Br1 Cl1 F1 H3 Sn1 (Pnma)
functional: PBEsol+D3(BJ)
theoretical lowest direct band-gap energy E_dir: 2.526 eV

Fe4Pt (I4/m)
functional: PBEsol+DMFT
largest long-lived d-shell local moment in the paramagnetic state: 2.117 μ_B
largest instantaneous d-electron local moment: 2.522 μ_B

L10 NiPt, biaxial ε_∥ = +1.2%, (100) plane
functional: GGA-PBEsol
lattice parameter c: 3.619 Å
calculated density: 16.18 g cm⁻³
⟨d_NN⟩: 2.622 Å
shortest bond length from Ni to its first coordination sphere: 2.622 Å
longest Ni–neighbour distance in the first coordination sphere: 2.711 Å
strain along the (100) plane normal: -0.943 %

InFeGaF6 (C2), spins 90° spiral
functional: GGA-PBEsol
total magnetic moment per atom: 0.00 μ_B/atom